{"compound": "Al3As2InN2", "space_group": "No. 8", "method": "DFT (PBEsol)", "formation energy [eV per atom]": -0.42}
{"compound": "IrNbW2", "space_group": "No. 131", "method": "DFT (PBEsol)", "lowest optical phonon at the zone centre (negative if imaginary) [cm⁻¹]": 73.56}
{"compound": "LuSbSr", "space_group": "No. 139", "method": "MACE-MPA-0 (machine-learned potential)", "shear modulus (Hill average) [GPa]": 21.51, "Young's modulus (Hill average) [GPa]": 54.24, "elastic constant C11 [GPa]": 52.31, "elastic constant C12 [GPa]": 23.36, "elastic constant C13 [GPa]": 27.80, "elastic constant C33 [GPa]": 89.68}
{"compound": "Cd2Zn2S3Se", "space_group": "Amm2", "method": "DFT (r2SCAN)", "mean electron effective mass [electron masses]": 0.16}
{"compound": "CdCu2SeSnTe3", "space_group": "No. 8", "system": "-1.5% uniaxial strain parallel to [010]", "method": "DFT (PBEsol)", "remark": "without LO-TO splitting", "highest zone-center phonon frequency [cm⁻¹]": 201}
{"compound": "HfMg3Pd3Ti2Zr3", "space_group": "No. 35", "method": "DFT (r2SCAN)", "computed band gap [eV]": 0.00}
{"compound": "BNi2", "space_group": "No. 194", "system": "using the Pt2B cell parameters", "method": "AM05", "density of states within about 0.2 eV of the Fermi level [states/eV per atom]": 0.769}
{"compound": "In3Ga4PAs6", "space_group": "Cm", "method": "hybrid DFT (HSE06)", "computed band gap [eV]": 0.87}
{"compound": "Mo2AsP", "space_group": "Pmn21", "method": "DFT (PBEsol)", "formation energy [eV per atom]": -0.48}
{"compound": "C2Si3", "space_group": "No. 8", "system": "biaxially strained by -1.6% in the (001) plane", "method": "r2SCAN+D4", "density of states within about 0.2 eV of the Fermi level [states/eV per atom]": 0.129}
{"compound": "CuGeRh2", "space_group": "No. 225", "method": "DFT (r2SCAN)", "density [g/cm³]": 10.88, "mean distance to the nearest neighbour [Å]": 2.569, "lattice constant a [Å]": 5.932, "mean distance from the Ge site to its 8 nearest neighbours [Å]": 2.569}
{"compound": "CoMo2Pt", "space_group": "No. 25", "method": "EAM (force field)", "remark": "without LO-TO splitting", "highest zone-center phonon frequency [cm⁻¹]": 209}